Calculated properties

compound	space group	case	theory	remark	Λ<sub>ph</sub> at 50% cumulative κ<sub>ph</sub> [nm]
ZnInGaO<sub>4</sub> (indium gallium zinc oxide)	R3m	F in an interstitial position (F<sub>i</sub>), ordered host, 1×10²⁰ defects per cm³ in charge state -1, at 300 K, within the RTA, excluding free-carrier scattering	HSE06 (partly with r²SCAN force constants) + T-matrix and Boltzmann transport	the same calculation in r2SCAN missed its lab check on dopants that give free carriers; the defect's scattering is probably a little low; the real, disordered material conducts heat much less well	200